DFT results

r2SCAN run on IrSi2 in C2/m finished: volume = 14.8 A^3/atom